Computed values

trigonal lithium niobate, Cr replacing Nb, at the chemical-potential limit giving the lowest formation energy, Δμ(Cr) = -4.53 eV, Δμ(Nb) = -7.66 eV (elemental references)
functional: r²SCAN with HSE06 band edges
remark: not checked against measurements
E_f(q = +1, EF = E_VBM): -0.93 eV
E_f(q = 0, EF = E_VBM): 1.44 eV
E_f(q = -1, EF = E_VBM): 3.94 eV
E_f(q = -2, EF = E_VBM): 6.62 eV
energy of defect formation with the Fermi level at the gap centre: 1.42 eV

α-silicon nitride, Zn in an interstitial position, growth conditions chosen to minimise the dopant's formation energy, Zn chemical potential 0 eV referenced to the element
functional: r²SCAN with HSE06 band edges
remark: a lower state may be missing; not checked against measurements
E_f(q = +2, EF = E_VBM): -2.33 eV
E_f(q = +1, EF = E_VBM): 0.42 eV
E_f(q = 0, EF = E_VBM): 3.90 eV
E_f(q = -1, EF = E_VBM): 9.50 eV
E_f(q = -2, EF = E_VBM): 14.96 eV
energy of defect formation with the Fermi level at the gap centre: 3.48 eV

low quartz (silica), Se replacing O, at the chemical-potential limit giving the lowest formation energy, Δμ(Se) = -0.77 eV, Δμ(O) = -4.53 eV (elemental references)
functional: r²SCAN with HSE06 band edges
remark: not converged with the cell's size; not checked against measurements
E_f(q = +1, EF = E_VBM): -0.87 eV
E_f(q = 0, EF = E_VBM): 1.31 eV
E_f(q = -1, EF = E_VBM): 9.40 eV
E_f(q = -2, EF = E_VBM): 16.62 eV
energy of defect formation with the Fermi level at the gap centre: 1.31 eV

rhombohedral germanium telluride, I replacing Te, at the chemical-potential limit giving the lowest formation energy, Δμ(I) = -1.06 eV, Δμ(Te) = -0.08 eV (elemental references)
functional: r²SCAN+rVV10 with HSE06 band edges
remark: not checked against measurements
E_f(q = +1, EF = E_VBM): 1.17 eV
energy of defect formation with the Fermi level at the gap centre: 1.53 eV

wurtzite AlN (P63mc), B on N's site, in the growth that favours it most, with chemical potentials relative to the elements of -0.09 eV for B and -3.26 eV for N
functional: r²SCAN with HSE06 band edges
remark: not checked against measurements
E_f(q = +1, EF = E_VBM): 2.16 eV
E_f(q = 0, EF = E_VBM): 4.27 eV
E_f(q = -1, EF = E_VBM): 7.26 eV
E_f(q = -2, EF = E_VBM): 11.07 eV
energy of defect formation with the Fermi level at the gap centre: 4.27 eV

Ta3N5 (tantalum(V) nitride) (No. 63), B replacing N, site 4c, CN = 4 (Ta), d_mean = 2.14 Å, Δμ(B) = -1.73 eV, Δμ(N) = -1.02 eV vs. elemental references
functional: r²SCAN with HSE06 band edges
remark: a lower state may be missing; an unsure finite-size correction; not checked against measurements
E_f(q = +6, EF = E_VBM): -5.96 eV
energy of defect formation with the Fermi level at the gap centre: 0.85 eV

zinc-blende InSb (F-43m), Fe on In's site, in the growth that favours it most, with chemical potentials relative to the elements of 0 eV for Fe and -0.41 eV for In
functional: r²SCAN+rVV10 with HSE06 band edges
remark: an unsure finite-size correction; not checked against measurements
E_f(q = 0, EF = E_VBM): 1.33 eV
E_f(q = -1, EF = E_VBM): 1.70 eV
E_f(q = -2, EF = E_VBM): 2.73 eV
energy of defect formation with the Fermi level at the gap centre: 1.33 eV

HfZrO4 (Cmmm), interstitial F, with the pure elements as reservoirs
functional: HSE06
remark: a lower state may be missing; the guest may have taken a host atom's site; not checked against measurements
E_f(q = +1, EF = E_VBM): -2.23 eV